DFT results

Task: estimate the DFT-r2SCAN result for an O atom (neighbours Ga at 1.85 Å (which has 4 O), Ga at 1.91 Å (5 O), Ga at 1.96 Å (5 O); 2.31 Å from the defect) at an O vacancy (charge +2; the missing O was bonded to 4 Ga; nearest metals Ga at 2.1 Å, Ga at 2.2 Å, Ga at 2.3 Å, Ga at 2.5 Å and Ga at 3.4 Å) in a-Ga2O3 (remark: not checked against measurements; a learned potential made the glass; without the cell's charged background, about 0.2 eV higher per unit of positive charge; with the core hole its sign may differ).
Answer: O 1s binding energy shift in the initial-state approximation, relative to the O mean in the pristine film 0.71 eV and O 1s binding energy shift in the initial-state approximation, relative to the same atom without the defect 1.00 eV

Q: What does DFT-r2SCAN give for an O atom (bonded to 3 In; 3.49 Å from the defect) at an O vacancy (charge 0; the missing O was bonded to 4 In; nearest metals In at 1.5 Å, In at 1.9 Å, In at 2.4 Å, In at 2.6 Å and In at 3.7 Å) in amorphous In-Ga-Zn oxide (In:Ga:Zn = 10:1:1) (remark: not checked against measurements; a learned potential made the glass; includes a lasting rearrangement of the glass; with the core hole its sign may differ)?
A: The O 1s binding energy shift in the initial-state approximation, relative to the O mean in the pristine film is 0.14 eV and the O 1s binding energy shift in the initial-state approximation, relative to the same atom without the defect is -0.02 eV.

Q: What does DFT-r2SCAN give for an O atom (bonded to 2 In and 2 Zn; 3.81 Å from the defect) at interstitial H (charge +1; as a hydroxyl; nearest metals Ga at 2.3 Å, Ga at 2.6 Å, In at 2.8 Å, Zn at 2.9 Å and In at 3.0 Å) in a-InGaZnO4 cooled at a rate of 3 × 10¹² K/s (remark: not checked against measurements; a learned potential made the glass; includes a lasting rearrangement of the glass; without the cell's charged background, about 0.2 eV higher per unit of positive charge; with the core hole its sign may differ)?
A: The O 1s binding energy shift in the initial-state approximation, relative to the O mean in the pristine film is 0.20 eV and the O 1s binding energy shift in the initial-state approximation, relative to the same atom without the defect is 0.04 eV.

Task: estimate the DFT-r2SCAN result for an O atom (bonded to 3 Ga; to 1 In and 2 Ga without the defect; 1.62 Å from the defect) at interstitial H (charge -1; as a hydroxyl; nearest metals Ga at 2.6 Å, In at 2.7 Å, Ga at 2.8 Å, Ga at 2.9 Å and Ga at 3.2 Å) in In-Ga-O in the amorphous phase (In:Ga at. ratio 1:5) (remark: not checked against measurements; a learned potential made the glass; metals trap two of the electrons, and in HSE06 such forms are almost never as stable as charge +1; includes a lasting rearrangement of the glass; without the cell's charged background, about 0.2 eV higher per unit of positive charge; with the core hole its sign may differ).
Answer: O 1s binding energy shift in the initial-state approximation, relative to the O mean in the pristine film 0.01 eV and O 1s binding energy shift in the initial-state approximation, relative to the same atom without the defect -0.01 eV